## monoclinic ordered W$_{0.5}$Mo$_{0.5}$Te$_{2}$ [P2$_{1}$/m], neutral W monovacancy, cell size N$_{atoms}$ = 24
PBE+D3(BJ) results
mean outward shift of the defect site's first shell of neighbours: -0.005 Å
largest shift of a host atom: 0.441 Å

## rock-salt RbH [Fm-3m], (110) surface, 12.6 Å film
PBE+D4 results
surface energy: 0.3 J/m2

## L12 Fe$_{3}$Ni
CHGNet 0.3.0 (machine-learned potential) results
volume: 11 Å³/atom

## RhPb2 [I4/mcm], (101) surface, 11.2 Å film
r²SCAN results
remark: doubtful: it includes the strain energy of another functional's geometry
surface energy: 0.6 J/m2

## trigonal ordered TiSe$_{1.5}$Te$_{0.5}$ [P3m1]
r2SCAN+rVV10 results
density of states within about 0.4 eV of the Fermi level: 0.462 states/eV per atom

## ScInN2 [C2/m]
DFT-LDA results
shortest distance between two atoms: 2.193 Å

## W4Ge3Si5 [Amm2], neutral W vacancy (next to 6 Ge and 4 Si), 24-atom cell, from the pure elements
GGA-PBEsol results
defect formation energy: 2.6 eV

## rhombohedral AuInSe$_{2}$ [R3m]
GGA-PBEsol results
volume: 27 Å³/atom

## ilmenite-type MgO$_{3}$Sn [R-3], (11-20) surface, 5.3 Å thick film
HSE results
theoretical smallest direct gap: 3.524 eV

## hexagonal Hf$_{2}$N$_{6}$W$_{3}$Zr [P-6]
LAK results
density of states within about 0.4 eV of the Fermi level: 0.095 states/eV per atom

## PbSeO3 [P21/m], (001) surface, 12.8 Å film
PET-OMAD-S (machine-learned potential) results
surface energy: 0.2 J/m2

## monoclinic BiSb$_{3}$Te$_{6}$ [Cm], (0 1 0) surface, 4.3 Å thick film
GGA-PBEsol results
surface energy: 0.2 J/m2

## 1T-Te$_{2}$V, freestanding sheet, 5L
PBE+D3(BJ) results
mean distance to the nearest neighbour: 2.673 Å
height between the outermost atoms: 29.09 Å
mean spacing of the layers: 6.406 Å

## SnSb2Se2Te2 [R3m], sheet, 2 layers
PET-OMat-S+D3(BJ) (machine-learned potential) results
cleavage energy: 0.5 J/m2

## rhombohedral ordered GaAs$_{0.5}$Sb$_{0.5}$ [R3m]
r²SCAN results
density of states within about 0.4 eV of the Fermi level: 0.034 states/eV per atom

## trigonal AuCuSn$_{2}$ [P-3m1], (10-10) surface, 3.7 Å thick film
GGA-PBEsol results
work function: 4.4 eV

## trigonal ordered In$_{0.75}$Ga$_{0.25}$Se$_{0.5}$S$_{0.5}$ [P3m1], Ge replacing In (next to 1 Ga and 3 S), x_Ge = 8.33%
PBE+D3(BJ) results
lattice constant a: 3.883 Å
lattice constant c: 16.19 Å
mean distance from the doped site to its 4 nearest neighbours: 2.478 Å
change in volume per atom: -0.247 %

## orthorhombic AsP$_{2}$V$_{3}$ [Cmcm]
PET-OMat-S (machine-learned potential) results
volume: 14 Å³/atom

## orthorhombic CoPt$_{2}$Si$_{6}$ [Immm]
GGA-PBEsol results
energy of formation: -0.6 eV/atom

## β-cristobalite O$_{2}$Si [I-42d], (1 1 0) surface, 8.8 Å thick film
rSCAN results
ionization energy: 8.6 eV
experiment: O2Si (amorphous): ionisation energy = 9.4 eV

## orthorhombic Hf$_{3}$O$_{8}$Sn [Immm], (0 0 1) surface, 6.8 Å thick film
GGA-PBEsol results
ionization energy: 7.6 eV

## rock salt FNa [Fm-3m], (0 0 1) surface, 13.9 Å thick film
GGA-PBEsol results
ionization energy: 6.8 eV

## orthorhombic B$_{4}$NbZr [Immm]
rev-vdW-DF2 results
theoretical band gap: 0.0 eV

## MoB [I41/amd], (110) surface, 6.5 Å film
r²SCAN results
work function: 4.6 eV